* 3C-SiC (F-43m), Cu on Si's site, 3C polytype, charge -2, spin 1/2, about C1 symmetry, nucleus: Cu with 4 C at 2.01 to 2.04 Å, part of the defect and with the most spin: PBEsol on HSE06 geometries (remark: transition-metal guests' couplings missed their lab check; much of the isotropic part may be the PAW potential's error; the orbital term is left out, and may be large) isotropic ⁶³Cu hyperfine coupling a -73.5 MHz